SrY3Zn2 intermetallic (space group P4/mmm, tetragonal) by HSE03+SOC -> theoretical E_g 0.0 eV